DFT results

- gas-phase silylation reaction SiH(CH3)3 + Si2H6 → CH3SiH(CH3)SiH3 + SiH3CH3: PBE0-D3(BJ)//ωB97X-D3(BJ) (remark: not checked against measurements) reaction enthalpy at 298 K 6.1 kJ/mol
- HfO2:(Al,V) in the polar Pca2₁ phase, on 6.25% and 6.25% of cation sites respectively, fully relaxed, one Hf28Al2V2O64 special quasirandom structure (SQS), single-domain, x_1 along the long axis and x_3 along P, with P referenced to fluorite: r²SCAN+rVV10 (remark: not checked against measurements; uncertain, as one strain is very soft) piezoelectric constant d33 -3.0 pm/V, piezoelectric constant d31 -9.5 pm/V, piezoelectric constant d32 -0.3 pm/V, piezoelectric constant d15 -13.8 pm/V, piezoelectric constant d24 9.3 pm/V
- C96H54 model of a-C:H at 36 at% H, one NO molecule, site of lowest insertion energy in one supercell, nearest atom of the unperturbed glass 2.57 Å from its center, tightest contact O–H 2.45 Å: r²SCAN on r²SCAN+rVV10 geometries (remark: not checked against measurements; the glass is a bond-switching model; the search can miss sites where the gas takes an electron or reacts) solution energy (from the free gas, negative if bound) -0.20 eV
- perovskite cell of 8 SrTiO3 units with 4 of its strontium atoms replaced by calcium, one quasi-random cell, (001) film clamped to the lattice of LaNiO3, space group Pm, pseudocubic axes a ≤ b: PBEsol (remark: the same calculation in r2SCAN+rVV10 missed its lab check; the perovskite cell's tilts and polarity may come from its cation order; for one orientation of the dopants; the cell is polar, so this may be a frozen ferroelectric's response; r2SCAN+rVV10 missed a lab check of how strain shifts anatase's soft mode; omits the quantum motion that keeps real SrTiO3 non-polar) soft-mode frequency along a 99 cm-1, soft-mode frequency along b 32 cm-1, soft-mode frequency along c 109 cm-1, soft-mode share of the ionic permittivity along a 0.14, soft-mode share of the ionic permittivity along b 0.12, soft-mode share of the ionic permittivity along c 0.20
- p(2×2)-O/Ir(111) (0.25 ML, fcc hollow), N atom (bonded to 3 C, and to Ir of the surface) of intact adsorbed NMe3, adsorption density 0.98 nm⁻²: r²SCAN ΔSCF on r²SCAN+rVV10 geometries (remark: not checked against measurements) core-level N 1s binding-energy shift (relative to N bonded to 3 C in gaseous NMe3, after adding the adsorbate-free surface's work function) 0.70 eV, initial-state part of the N 1s shift (relative to N bonded to 3 C in gaseous NMe3, after adding the adsorbate-free surface's work function) 3.63 eV, final-state (screening) part of the N 1s shift (relative to N bonded to 3 C in gaseous NMe3, after adding the adsorbate-free surface's work function) -2.93 eV
- gas-phase ligand exchange Ru(C2H5)Cp(CO)2 + BH3 → RuHCp(CO)2 + BH2CH2CH3: transition-state theory with Eckart tunneling on ωB97M-V//ωB97X-D3(BJ) (remark: not checked against measurements; part of the path wasn't followed, so the barrier may be higher) log10 of the reaction probability per collision (100 °C, high-pressure limit) -15.0, log10 of the reaction probability per collision (200 °C, high-pressure limit) -12.8, log10 of the reaction probability per collision (300 °C, high-pressure limit) -11.4, log10 of the reaction probability per collision (400 °C, high-pressure limit) -10.3
- diamond cubic Si in Fd-3m, vacancy–Ga complex (V_Si–Ga_Si), spin magnetic moments of 1 and 2 μB in charge states 0 and -1, respectively: DD-r²SCAN + one-dimensional multiphonon theory with HSE06 coupling (remark: the spin is unsure; from an extrapolated curve; other routes probably dominate; such values missed their lab check badly, and real capture can be far faster) direct multiphonon capture cross-section at 300 K (hole capture at charge -1) 2.3e-21 cm²
- dried amorphous SiO2, with strained, exposed Si and 1.4 free OH per nm², C atom (bonded to 2 H, O and C) of intact adsorbed SiMe3(OEt), coverage 0.69 per nm²: r²SCAN+rVV10 (remark: one small patch, and a learned potential made the glass; the surface is metastable, as it has a lower form) bond length C-H 1.09 Å, bond length C-O 1.49 Å, bond length C-C 1.50 Å, height above the adsorbate-free surface's top heavy atom 0.5 Å
- neutral Be atom interacting with a neutral Rh atom in vacuum, lowest-energy state found, separate α and β spatial orbitals: scalar-relativistic r²SCAN net number of unpaired spins (1.5 Å apart) 1, net number of unpaired spins (1.6 Å apart) 1
- gaseous PH2(SMe), name: (methanethiolato)phosphine: ωB97M-V without VV10//ωB97X-D3(BJ) dipole moment 1.93 D
- HfO2(-111) (monoclinic, hydroxylated, 2.3 terminal OH nm⁻² + 2.3 bridging OH nm⁻²), Cl atom (in Cl5Si2; bonded to Si; Cl-Si 2.04 Å; one of 2 alike) of reacted Si2Cl6 (split into Cl5Si2 (on Hf and O) and Cl (on Hf)), adsorption density 0.76 nm⁻²: r²SCAN on r²SCAN+rVV10 geometries (remark: other products may be lower) Bader charge of Cl (ground state) -0.73 e, Bader charge of Cl (with the core hole, counting its charge) 0.01 e, adsorbate's gain of Bader electrons with the core hole (which overstates the charge transfer) 0.16, range of the initial-state Cl 2p3/2 shifts over the like atoms (highest less lowest) 0.24 eV
- InGaZnO4 in the amorphous state, O atom (bonded to 1 In, 1 Ga and 1 Zn; to 1 In, 1 Ga and 2 Zn without the defect; 2.31 Å from the defect) at interstitial H (charge -1; as a hydroxyl; nearest metals In at 2.5 Å, In at 2.5 Å, In at 2.6 Å, Zn at 2.9 Å and Ga at 3.1 Å): r2SCAN (remark: such values missed their lab check; a learned potential made the glass; metals trap two of the electrons, and in HSE06 such forms are almost never as stable as charge +1; includes a lasting rearrangement of the glass) quadrupole coupling C_Q of ¹⁷O 4.65 MHz, field-gradient asymmetry η 0.55
- the reaction Rh(CH2CHCH2)3(g) + 3/4 CH3CH2OH(g) → Rh(s) + 3 CH3CHCH2(g) + 3/4 CH2CO(g): r²SCAN+rVV10//rev-vdW-DF2 (remark: this method missed its lab check, putting depositions too far uphill) electronic reaction energy -0.15 eV, reaction free energy with each gas at 1 bar (200 °C) -2.10 eV, reaction free energy with each gas at 1 bar (300 °C) -2.47 eV, reaction free energy with each gas at 1 bar (400 °C) -2.84 eV
- amorphous Ta2O5 with 4.7 OH per nm², MoO2Cl2 adsorbed on a full inhibitor layer of acetic acid (bound by AcOH + OH* → C2H3O2* + H2O; 3.9 per nm²), 1.27 nm² cell, gas at 10 Pa: transition-state theory on r²SCAN+rVV10 (remark: not checked against measurements; one patch of a glass that a learned potential made; the slab has a lower form; with estimated vibrations) log10 of the equilibrium fractional coverage by the intact molecule, ignoring reactions (400 °C) -4.6
- wurtzite-phase ZnO(0001) ALD starting surface with 5.6 bridging hydroxyls (OH) per nm², reaction O-H* + ZnEt2 → O-ZnEt* + C2H6 (first ligand exchange), lateral cell area of 1.08 nm²: transition-state theory on HSE06-D3(BJ)//r²SCAN+rVV10 (remark: r2SCAN+rVV10 missed its lab check on barriers; a barrierless path may exist; a higher saddle may lie on the way; the polar slab has an unscreened field) log10 of the rate constant of crossing the barrier in s⁻¹ (from an intermediate, 100 °C) -2.5, log10 of the rate constant of crossing the barrier in s⁻¹ (from an intermediate, 200 °C) 0.6, log10 of the rate constant of crossing the barrier in s⁻¹ (from an intermediate, 300 °C) 2.7, log10 of the rate constant of crossing the barrier in s⁻¹ (from an intermediate, 400 °C) 4.1
- a shorted capacitor of tetragonal (P4mm) PbTiO3 (001) between V(001) electrodes, 17 cation planes thick, ending in PbO, bcc V strained to fit the film, abrupt single-domain model: RPBE on r²SCAN+rVV10 geometries (remark: not checked against measurements; the electrode is strained by up to 7.9%; carriers spilled into the film in r2SCAN+rVV10, so barriers and fields reflect a pinned band edge, not the interface) out-of-plane electric field in the film (negative if it opposes the polarization) 0.1 MV/cm
- surface reaction CHNH(a) → CH(a) + NH(a) over Si-terminated PtSi(011) (axes b < a < c): harmonic transition-state theory on RPBE//rev-vdW-DF2 log10 of the forward rate constant in s⁻¹ (200 °C) -9.5, log10 of the forward rate constant in s⁻¹ (300 °C) -5.5, log10 of the forward rate constant in s⁻¹ (400 °C) -2.7
- the gas-phase dissociation styrene → C8H7 (SMILES [CH]=Cc1ccccc1) + H: ωB97M-V//ωB97X-D3(BJ) (remark: not checked against measurements) bond dissociation energy at 0 K 4.73 eV
- Pd_3 on clean tetragonal W2N(001) (β-Mo2N structure), most favorable adsorption geometry found, cluster unreacted with the surface: RPBE (remark: the same calculation in r2SCAN+rVV10 missed its lab check; rests on an intact structure that is metastable against reacting with the surface; the surface is metastable, as it has a lower form) binding energy per atom against isolated adatoms (positive if bound) -0.32 eV, energy to detach one atom as an isolated adatom 0.30 eV, binding energy per atom against free atoms (positive if bound) 3.38 eV
- O at an interstitial site in amorphous In-Ga-Zn oxide (In:Ga:Zn = 3:1:2 at. ratio): DD-PBE0 (remark: a learned potential made the glass; not checked against measurements, and a related check on crystals missed) standard deviation over sites of the transition level (0/-2) 0.16 eV, standard deviation over sites of the transition level above valence band (0/-2) 0.16 eV
- gas-phase decomposition of the SiH(OSiH3)⁻ anion to SiH3O⁻ and neutral SiH: ωB97M-V//ωB97X-D3(BJ) (remark: not checked against measurements) dissociation energy at 0 K 2.74 eV
- gas-phase reaction SnH3(iPr) → SnH2 + C3H8: transition-state theory on PBE0-D3(BJ) (remark: not checked against measurements) log10 of the high-pressure rate constant in s⁻¹ (200 °C) -9.5, log10 of the high-pressure rate constant in s⁻¹ (300 °C) -5.4, log10 of the high-pressure rate constant in s⁻¹ (400 °C) -2.6
- (Y,Si):ZrO2, tetragonal P42/nmc, 6.25% Y plus 3.12% Si cation-site substitution with compensating vacancies on 1.56% of O sites, fully relaxed, single Zr29Y2SiO63 SQS: LDA (remark: the same calculation in r2SCAN+rVV10 missed its lab check) energy relative to the polar Pca21 phase -45.6 meV per formula unit
- TiAl3 in I4/mmm, dissolved Ni, rich limits set by the pure elements or spontaneous vacancies, ignoring other compounds: RPBE on r²SCAN geometries (remark: the same calculation in r2SCAN missed its lab check; this route is in doubt) equilibrium activation energy of diffusion by Al vacancies, from its most stable site (Ti-rich) 2.76 eV, equilibrium activation energy of diffusion by Al vacancies, from its most stable site (Al-rich) 4.09 eV
- aqueous cleavage of the B-O bond of [B(OH)F2-OSiH3]⁻ (a cluster model of borosilicate glass) by acid hydrolysis with H3O⁺, with 3 extra explicit water molecules and 1 M etchant, via a direct route with no adduct, other than the lowest route identified: DLPNO-CCSD(T)/CBS//B3LYP-D4 plus ωB97M-V/SMD solvation (remark: this method missed its lab check) Gibbs energy barrier at 25 °C (largest rise from the reactants or any minimum reached first) 59.8 kJ/mol
- gas-phase reaction Al(NMe2)3 + NH3 → Al(NH2)(NMe2)2 + HNMe2: ωB97M-V//PBE0-D3(BJ) (remark: not checked against measurements; the saddle lies below the separated products; the reactants first form a complex; the barrier from the reactants' complex may be much higher) activation enthalpy at 298 K (one step, from separated reactants) -24.2 kJ/mol, Gibbs energy of activation at 298 K and 1 bar (one step, from separated reactants) 18 kJ/mol, Gibbs energy of activation at 500 K and 1 bar (one step, from separated reactants) 47 kJ/mol, Gibbs energy of activation at 700 K and 1 bar (one step, from separated reactants) 76 kJ/mol
- gas-phase reaction PMe → P + Me: a collision-limit estimate on CCSD(T)//PBE0-D3(BJ) (remark: not checked against measurements) log10 of an upper bound on the high-pressure rate constant in s⁻¹ (200 °C) -12.0, log10 of an upper bound on the high-pressure rate constant in s⁻¹ (300 °C) -7.1, log10 of an upper bound on the high-pressure rate constant in s⁻¹ (400 °C) -3.6
- the aqueous cleavage of the Si-O bond of SiH2(OH)-OSiH3 (a cluster model of hydrogen silsesquioxane) by water (helped by H3PO4), 3 further explicit waters, etchant at 1 mol/L, associative path: LC-ωPBE-D3(BJ)/SMD//B3LYP-D4 (remark: this method missed its lab check) Gibbs energy of the reactant complex relative to the separated reactants (25 °C) 28.0 kJ/mol, Gibbs energy of the first transition state relative to the separated reactants (Si-O forms, 25 °C) 50.2 kJ/mol, Gibbs energy of the intermediate relative to the separated reactants (adduct, 25 °C) 51.0 kJ/mol, Gibbs energy of the second transition state relative to the separated reactants (Si-O breaks and 4 H transfers, 25 °C) 69.3 kJ/mol, Gibbs energy of the product complex relative to the separated reactants (25 °C) 42.5 kJ/mol
- bare Si0.5Ge0.5(100) in the p(2×2) buckled-dimer reconstruction, Al atom (in C2H6Al; bonded to 2 C, and to Ge and Si of the surface) of reacted AlMe3 (split into C2H6Al (on Ge and Si) and CH3 (on Si)), adsorption density 0.82 nm⁻²: r²SCAN ΔSCF on r²SCAN+rVV10 geometries (remark: not checked against measurements; one random arrangement of the alloy; other products may be lower) core-level Al 2p3/2 binding-energy shift (relative to Al bonded to 3 C in gaseous AlMe3) -0.30 eV, initial-state part of the Al 2p3/2 shift (relative to Al bonded to 3 C in gaseous AlMe3) 2.71 eV, final-state (screening) part of the Al 2p3/2 shift (relative to Al bonded to 3 C in gaseous AlMe3) -3.01 eV
- CH3CH2CH2N(CH3)CH3 adsorbed on the Ni/Si-terminated NiSi(111) surface: rev-vdW-DF2 (remark: this method missed its lab check on binding energies) harmonic free energy of adsorption at 10 Pa (200 °C) -0.01 eV, harmonic free energy of adsorption at 10 Pa (300 °C) 0.27 eV, harmonic free energy of adsorption at 10 Pa (400 °C) 0.55 eV
- wurtzite Zn0.67Mg0.33O with 2.08% of the anions replaced by Se, single-domain, fully relaxed Zn32Mg16O47Se supercell, one special quasi-random structure: r2SCAN (remark: the same calculation in r2SCAN+rVV10 missed its lab check) piezoelectric constant d33 14.4 pm/V, piezoelectric constant d31 -6.6 pm/V, piezoelectric constant d15 -10.4 pm/V, piezoelectric constant d33,f of a clamped film (along c) 7.41 pm/V
- gas-phase dissociative electron attachment e⁻ + Ta(OMe) → Ta⁻ + OCH3: r²SCAN-D4//ωB97X-D3(BJ) (remark: not checked against measurements; an atom's spin-orbit lowering may be too small) thermochemical threshold energy at 0 K 4.07 eV